When BaSb₂ (space group P2₁/m) is calculated with DFT (LDA) (remark: doubtful: it includes the strain energy of another functional's geometry), the ΔHf is -0.8 eV per atom.

When VHfTe₄ (space group P3̄m1) (periodic 1/1 multilayer) is calculated with r2SCAN+D3(BJ), the average volume per atom is 28 Å3/atom.

We ran DFT-PBEsol on Mg₄S₂SeTe (space group P4̄m2) and found that its direction-averaged hole mass mh (harmonic mean) is 0.637 m0.

We ran PBEsol+DMFT on B19 AuTi (space group Pmma) and found that its max. long-lived d moment (PM state) is 0.574 μ_B, its maximum equal-time d-shell moment is 1.742 μ_B and its mass enhancement m*/m is 1.610.

As measured, AuAl2 (Fm-3m) has a = 6 Å (face-centred cubic) and a density of 7.5 g/cm³ (C1). When purple plague (AuAl₂) is calculated with DFT (r2SCAN), the unit-cell edge length a is 6.006 Å, the ρ is 7.694 g/cc, the mean nearest-neighbor separation is 2.601 Å and the average distance between Al and its 4 nearest neighbours is 2.601 Å.

When niobium disulfide (space group R3̄m) is calculated with DFT (r2SCAN), the near-Fermi-level density of states (DOS, window half-width ≈ 0.4 eV) is 0.513 states/eV per atom.

When IrCoNb₂Si₂ (space group P4̄m2) (periodic 1/1 multilayer) is calculated with hybrid DFT (HSE06), the calculated energy gap is 1.0 eV.

When SnZn₂Co₂Ge (space group Amm2) (periodic 1/1 multilayer) is calculated with MACE-MPA-0 (machine-learned potential), the Debye temperature from elastic wave velocities is 336.4 K.